Calculated properties

HSE gives Ga2CuAgSe4 [I-42m] a total magnetic moment per atom of 0.00 μ_B/atom. GGA-PBEsol predicts that Al2NbTi3(10-11) surface [P-3m1] has a surface energy of 2.37 J/m2. r²SCAN gives SnRh2Mg [Fm-3m] a ρ of 9.34 g/cm^3, a ΔE vs. competing phases of -48 meV per atom, a cohesion energy of 4.63 eV/atom and a total density of states (TDOS) at E_F of 0.40 per eV per atom. r²SCAN gives WZr3N6 [Cmc21] an E_form of -1.42 eV/atom. HSE gives Hf2Si [I4/mcm] a HSE06 bulk modulus of 149 GPa, an elastic shear modulus μ at the HSE06 level of 111 GPa and an elastic modulus E at the HSE06 level of 267 GPa. r²SCAN predicts that the (11-1) surface of Hf7N8 [P-1] has a surface energy of 1.82 J/m2. r²SCAN predicts that Nb2Pd3 [I4/mmm] has a volume per atom of 15.9 Å³ per atom. HSE gives PaKO3 [Pm-3m] a calculated energy gap of 5.02 eV.